Computed values

formula & space group & theory & result \\
\hline
tetragonal Cu1 P1 Rb1 S4 & I4/mcm & r²SCAN+rVV10 & distance to the next valence band of its spin 0.00 eV \\
monoclinic K2 O4 Pu1 Sc1 & P2/m & r²SCAN & distance to the next valence band of its spin 0.08 eV \\
monoclinic C$_6$H$_{10}$Cu$_2$N$_{20}$ & P2$_1$/c & r²SCAN+rVV10 & distance to the next valence band of its spin 0.13 eV \\
orthorhombic Fe2 O5 Sr2 & Fmmm & r²SCAN+U & distance to the next valence band of its spin 0.00 eV \\
rhombohedral As1 Fe1 Ni2 O6 & R3 & r²SCAN+U & distance to the next valence band of its spin 0.00 eV \\
Li2AgP4O12 & P-1 & r²SCAN & distance to the next valence band of its spin 0.79 eV \\
monoclinic Ce1 I3 O9 & P2$_1$/c & r²SCAN & distance to the next valence band of its spin 0.00 eV \\
tetragonal Mg1 Mn1 O8 Se2 & I$\bar{4}$m2 & r²SCAN+U & distance to the next valence band of its spin 0.13 eV \\
monoclinic Ce1 La1 Li2 Se4 & P2/m & r²SCAN+rVV10 & distance to the next valence band of its spin 1.31 eV; distance to the valence top of the other spin 1.33 eV \\
cubic Ba2 Mo1 Nb1 O6 & Fm$\bar{3}$m & r²SCAN+U & distance to the next valence band of its spin 0.43 eV \\
monoclinic Ag1 Np2 Rb3 S6 & C2/m & r²SCAN+rVV10 & distance to the next valence band of its spin 0.00 eV \\
K5NpO5 & C2 & r²SCAN & distance to the next valence band of its spin 0.88 eV \\
Cs2SrPu3O12 & R-3m & r²SCAN & distance to the next valence band of its spin 0.52 eV \\
monoclinic Li1 Mn2 O10 P3 & P2$_1$/m & r²SCAN+U & distance to the next valence band of its spin 0.04 eV \\
trigonal F9 K3 Na1 Pd2 & P$\bar{3}$m1 & r²SCAN & distance to the next valence band of its spin 0.02 eV \\
monoclinic K2 Li1 Te4 U1 & P2/m & r²SCAN+rVV10 & distance to the next valence band of its spin 0.01 eV \\
Fr2KCmF6 & I4/m & r²SCAN & distance to the next valence band of its spin 0.00 eV; distance to the valence top of the other spin 2.71 eV \\
rhombohedral F9 Ni2 Ra2 Rb1 & R3m & r²SCAN+U & distance to the next valence band of its spin 0.00 eV; distance to the valence top of the other spin 0.05 eV \\
orthorhombic Co1 Cs1 O3 Yb1 & Cmcm & r²SCAN+U & distance to the next valence band of its spin 0.09 eV \\
monoclinic Cr1 F5 & P2$_1$ & r²SCAN+U+rVV10 & distance to the next valence band of its spin 0.00 eV \\
double perovskite LiNd$_2$IrO$_6$ & - & r²SCAN & distance to the next valence band of its spin 0.00 eV \\
hexagonal RbMnCl$_3$ & - & r²SCAN+U+rVV10 & distance to the next valence band of its spin 0.00 eV \\
monoclinic Ag1 O4 W1 & P2/c & r²SCAN & distance to the next valence band of its spin 0.00 eV \\
KPuMo2O8 & P-3m1 & r²SCAN & distance to the next valence band of its spin 0.12 eV \\
SrV3O7 & Pmmn & r²SCAN+U & distance to the next valence band of its spin 0.08 eV \\
triclinic K$_2$Co(SeO$_4$)$_2$·2H$_2$O & P$\bar{1}$ & r²SCAN+U & distance to the next valence band of its spin 0.10 eV \\
orthorhombic Cs1 Cu1 Pu1 Te3 & Cmcm & r²SCAN+rVV10 & distance to the next valence band of its spin 0.00 eV \\
La2GeRuO8 & C2 & r²SCAN & distance to the next valence band of its spin 0.38 eV \\
rhombohedral C4 Mn3 O12 Sr1 & R32 & r²SCAN+U & distance to the next valence band of its spin 0.01 eV \\
Mg14ZnMnO16 & P4/mmm & r²SCAN+U & distance to the next valence band of its spin 0.12 eV \\
trigonal Cs3 F9 Hg2 Pd1 & P$\bar{3}$m1 & r²SCAN & distance to the next valence band of its spin 0.28 eV \\
orthorhombic Ag1 F4 Li1 Ni1 & Imma & r²SCAN+U & distance to the next valence band of its spin 0.00 eV \\